Simulation summary

compound & case & functional & remark & net charge on the Ne atom by Bader partitioning [e] & maximum atomic displacement of the glass [Å] & glass-network distortion energy ΔE_dist [eV] \\
\hline
LaAlO₃ in the amorphous state & one Ne atom, at one cell's bottleneck, in a ring of 2 Al, 2 La and 4 O atoms, centred 1.82 Å from the nearest atom of the undisturbed glass, closest contact Ne to O 2.22 Å, at the transition state & r2SCAN+rVV10 & a learned potential made the glass & -0.07 & 0.47 & 0.62 \\